Computed values

Task: estimate the DFT-r2SCAN result for CoGa₅O₉ (P-3).
Answer: formation energy -1.9 eV per atom

Task: estimate the DFT-r2SCAN result for AgVMoO₅(TeO₃) (P2₁/c).
Answer: formation energy -1.7 eV per atom

Task: estimate the r2SCAN+rVV10 result for CsPS₄ (C222₁).
Answer: formation energy -0.7 eV per atom

Q: What does r2SCAN+rVV10 give for Bi₄Cu₈O₄S₇ (P2/m)?
A: The formation energy is -0.6 eV per atom.

Task: estimate the DFT-r2SCAN result for Fe₅GeB₂ (I4/mcm).
Answer: formation energy -0.2 eV per atom

Q: What does r2SCAN+rVV10 give for ordered BeGe₀.₅Si₀.₅P₂ (I-42m)?
A: The formation energy is -0.4 eV per atom.

Q: What does r2SCAN+rVV10 give for tetradymite-type Sb₂Te₂Se?
A: The formation energy is -0.2 eV per atom.

Task: estimate the r2SCAN+rVV10 result for Bi₂CdO₄ (R-3m).
Answer: formation energy -1.2 eV per atom

Task: estimate the HSE06+D3 result for C₃AsN₃F₈ (C2/c).
Answer: formation energy -1.3 eV per atom

Task: estimate the DFT-r2SCAN result for In₂Zr₆P₃S₆ (R-3).
Answer: formation energy -1.5 eV per atom

Q: What does DFT-r2SCAN give for NiGe₂ (Cmce)?
A: The formation energy is -0.1 eV per atom.

Q: What does r2SCAN+rVV10 give for MgGa₂Te₄ (R-3m)?
A: The formation energy is -0.5 eV per atom.

Q: What does DFT-r2SCAN give for TiNbWBi (P4/nmm)?
A: The formation energy is -0.1 eV per atom.

Task: estimate the r2SCAN+rVV10 result for PtTe (R-3m).
Answer: formation energy -0.2 eV per atom

Task: estimate the optB86b-vdW result for Zr₂TeI₂ (P6₃/mmc).
Answer: formation energy -0.9 eV per atom

Task: estimate the DFT-r2SCAN result for Ti2CrB6 (P6/mmm).
Answer: formation energy -0.9 eV per atom

Q: What does r2SCAN+rVV10 give for GdBi₁₇As₆Te₁₇S (P1)?
A: The formation energy is -0.2 eV per atom.

Q: What does DFT-r2SCAN give for Ta₆In₃C₄ (R-3m)?
A: The formation energy is -0.5 eV per atom.

Q: What does r2SCAN+rVV10 give for Ga₂GeTe₂ (P-3m1)?
A: The formation energy is -0.3 eV per atom.

Task: estimate the DFT-r2SCAN result for Ba₂Mg₁₄Pt₈Cu₂₁ (P-3m1).
Answer: formation energy -0.4 eV per atom

Q: What does r2SCAN+rVV10 give for BaCdSiTe4 (P4/nbm)?
A: The formation energy is -0.8 eV per atom.

Task: estimate the DFT-r2SCAN result for ThHfO₄ (P-4m2).
Answer: formation energy -3.9 eV per atom

Task: estimate the DFT-r2SCAN result for Lu₆Fe₄Pd₅ (Cmmm).
Answer: formation energy -0.5 eV per atom

Q: What does DFT-r2SCAN give for YInAs₂ (P3m1)?
A: The formation energy is -0.9 eV per atom.